Computed values

## ZrNb2Mo (P4/mmm)
PBEsol results
volume: 17.9 Å³ per atom

## trigonal cesium cerium iodide Cs2CeI6 (No. 164)
SOGGA results
volume: 43.7 Å³ per atom

## Zn5Pb3Si4 (P-43m)
r2SCAN results
volume: 21.8 Å³ per atom

## LaCu3Ge2 (P63/mmc)
PBEsol results
volume: 16.8 Å³ per atom

## monoclinic cadmium zinc sulfide Cd2Zn3S5 (No. 8)
SevenNet-l3i5 (machine-learned potential) results
volume: 22.4 Å³ per atom

## tetragonal VGa2PO8 (No. 81)
PBEsol results
volume: 16.9 Å³ per atom

## orthorhombic InSn2SbSe5 (No. 36)
rVV10 results
volume: 28.5 Å³ per atom

## Sn3Bi6SbAs2 (C2/m)
optPBE-vdW results
volume: 31.3 Å³ per atom

## monoclinic Sr2Cs2STe2 (No. 12)
PET-MAD-S 1.6 (machine-learned potential) results
volume: 46.3 Å³ per atom

## rhombohedral potassium sodium gold phosphide KNa2Au3P2 (No. 166)
r2SCAN results
volume: 23.4 Å³ per atom

## tetragonal barium lead hafnium oxide Ba4Pb2HfO8 (No. 139)
HSE06 results
volume: 19.7 Å³ per atom

## trigonal Cd2SSe (No. 156)
Stillinger-Weber (force field) results
volume: 26.2 Å³ per atom

## monoclinic Zn3MgSi4N8 (No. 5)
HSE06 results
volume: 10.3 Å³ per atom

## SrAgAl3Ga3 (P4mm)
PBEsol results
volume: 20.0 Å³ per atom

## Ir4Co6NiPtAl4 (Fmmm)
MACE-MPA-0 (machine-learned potential) results
volume: 12.8 Å³ per atom

## tetragonal intermetallic Pd5Ag (No. 123)
EAM (force field) results
volume: 15.1 Å³ per atom